Calculated properties

- zinc-blende SiGe (F-43m), (110) surface, 3.9 Å film, hydrogen-capped: HSE06 ionization potential 5.45 eV
- copper(I) iodide (CuI) (P3m1), 2D sheet, 4-layer stack: PBE+D3(BJ) (remark: doubtful) ionization potential 4.73 eV [experimental value: CuI (F-43m): ionisation energy 5.2 eV]